When La3BiTe3 (R-3, No. 148) is calculated with r2SCAN+rVV10, the ratio of bulk to shear moduli (K/G) is 2.07, the longitudinal acoustic velocity is 3.32 km s⁻¹, the transverse elastic wave velocity vt is 1.80 km s⁻¹, the Debye sound velocity vD is 2.01 km s⁻¹, the Debye temperature TD is 180 K and the minimum lattice thermal conductivity κ_min is 0.35 W/m-K.
We ran r2SCAN+rVV10 on DyH2Br (R-3m, No. 166) and found that its valence-band separation Ev1 − Ev2 is 1.67 eV.
We ran r2SCAN+U on Ba4CuRe2O12 (C2/m) and found that its electric field gradient Vzz at Cu is -20.4 ×10²¹ V/m², its ηQ(Cu) is 0.01, its modulus of the copper nuclear quadrupole coupling e²Qq/h is 109 MHz, its highest Cu NQR frequency is 54.4 MHz, its electric field gradient Vzz at Re is -13.6 ×10²¹ V/m² and its ηQ(Re) is 0.28.
We ran r2SCAN+U+rVV10 on Mn2I3Br (P3m1) and found that its enthalpy of formation is -0.94 eV atom⁻¹.
We ran DFT (r2SCAN) on BaCa2Ti2H14 (I4/mmm, No. 139) and found that its first-order pressure coefficient of the electronic gap is -4.8 meV/GPa, its computed band gap volume deformation potential is 0.28 eV, its computed derivative of the smallest direct gap with respect to ln V is -0.86 eV and its inverse volume compressibility is 58.3 GPa.
We ran DFT (r2SCAN) on Cu6Zn6Sn (Immm, No. 71) and found that its Bader partial charge averaged over Cu sites is -0.19 e, its Bader partial charge averaged over Zn sites is 0.15 e and its Bader partial charge averaged over Sn sites is 0.21 e.
When PdAu2In6 (Immm, No. 71) is calculated with DFT (r2SCAN), the elastic stiffness C11 is 115 GPa, the elastic stiffness C12 is 63.1 GPa, the elastic stiffness C13 is 56.5 GPa, the elastic stiffness C22 is 107 GPa, the elastic stiffness C23 is 63.3 GPa and the elastic stiffness C33 is 115 GPa.
We ran r2SCAN+rVV10 on CsK3Zn4Cl12 (R32, No. 155) and found that its minimum Zn–Cl interatomic distance is 2.17 Å, its minimum K–Cl interatomic distance is 3.03 Å and its minimum Cs–Cl interatomic distance is 3.53 Å.
We ran r2SCAN+rVV10 on Sn6As2TeS3 (C2/m) and found that its volume-normalised absorption cross-section of a small spherical particle in water over 400–700 nm is 11 μm²/μm³ and its volume-normalised absorption cross-section of a small spherical particle in water over 700–1350 nm is 3.5 μm²/μm³.
We ran DFT (r2SCAN) on LaPd3Se4 (Pm-3n, No. 223) and found that its enthalpy of formation is -0.99 eV atom⁻¹.
We ran DFT (r2SCAN) on NaHP2O6 (C2/c, No. 15) and found that its computed Eg (direct) is 6.25 eV.
We ran DFT (r2SCAN) on Tl2BaPaF8 (I-4m2, No. 119) and found that its mean atomic volume is 19.1 A^3/atom.
We ran DFT (r2SCAN) on BeV2O6 (C2/c, No. 15) and found that its minimum Be–O interatomic distance is 1.62 Å and its minimum V–O interatomic distance is 1.65 Å.
When Nb2Fe3Ge (P6_3/mmc, No. 194) is calculated with DFT (r2SCAN), the enthalpy of formation is -0.24 eV atom⁻¹.
When C16H12ClNO2S (Cc) is calculated with r2SCAN+rVV10, the conduction-band density-of-states effective mass is 11 m₀, the 300 K effective density of conduction-band states NC is 9.6e+20 cm^-3, the E_CB2 − E_CB1 is 0.00 eV, the hole effective mass mh* is 9.0 m₀, the m*_DOS,h is 9.5 m₀ and the Nv at 300 K is 7.3e+20 cm^-3.
When Mg2Ag2Ga (C2/m) is calculated with DFT (r2SCAN), the number of 4d electrons per silver atom in filled states is 9.8, the centre of gravity of the occupied Ag 4d states with respect to the Fermi energy is -5.42 eV, the number of 4s electrons per gallium atom in filled states is 1.5, the centre of gravity of the occupied Ga 4s states with respect to the Fermi energy is -6.37 eV, the number of 4p electrons per gallium atom in filled states is 3.0 and the centre of gravity of the occupied Ga 4p states with respect to the Fermi energy is -3.05 eV.